First-principles data

MoNi3 (I4/mmm), on the lattice of MoPt3
functional: MACE-MPA-0 (machine-learned potential)
lowest q = 0 optical phonon frequency ν_opt (minus sign if imaginary): -74.97 cm-1

cubic Mn₃Ge (Fm-3m)
functional: PBEsol
remark: doubtful
magnetization M: 0.3 μ_B/atom
expt.: Mn3Ge (D0_22, I4/mmm): saturation moment per atom 0.23 μB (298 K, composition Mn3.4Ge)

tetragonal CaCs₂I₄ (I4/mmm), +0.8% (001) biaxial strain
functional: r2SCAN
cell length a: 6.179 angstrom
unit-cell edge length c: 19.22 angstrom
theoretical density: 3.682 g/cm³
mean nearest-neighbour distance: 3.306 angstrom
shortest Ca nearest-neighbour distance: 3.089 angstrom
longest Ca–X distance (X = first-shell neighbor): 3.115 angstrom

monoclinic Zn₂BeHgS₂Se₂ (P2), [001], [010] shear strain component = +1.5%
functional: r2SCAN
lowest q = 0 optical phonon frequency ν_opt (minus sign if imaginary): 47.52 cm-1